Simulation summary

CaIrO3, (001) film, about 10 Å thick, with Se for the outermost O by HSE06 (remark: doubtful) -> calculated VBM–CBM gap 0.37 eV
Ni5PdCo (R3m, No. 160) by r²SCAN -> total magnetic moment per atom 0.85 μ_B/atom
WRu2 (I41/amd), (001) surface, 11.7 Å film by r2SCAN+rVV10 -> work function φ 5.04 eV
IrGe4 (P3_121, No. 152), Au substitutional on Ge (AuGe) (site 1 of 3), 1 in 24 by vdW-DF3-opt2 -> DOS near EF (about ±0.4 eV) 0.301 states/eV per atom
Pt3Ag7 (Pmm2) by vdW-DF-cx -> DOS near EF (about ±0.2 eV) 0.514 states/eV per atom
Cu4Ga3AlO8 (P2/m), In substituting for Ga (site 2 of 3), 1 in 6 by LDA -> calculated largest spacing between adjacent energy levels near the Fermi level 0.979 eV, calculated energy separation between the highest filled and lowest empty states 0.979 eV
AmI2 (P21/c), (001) surface, 7.6 Å film by HSE06 -> ionisation energy 5.37 eV
orthorhombic PdSe2 (Pbca), Zr substituting for Pd, 1 in 8 by HSE06 (remark: doubtful: it includes the strain energy of another functional's geometry) -> substitution energy -1.84 eV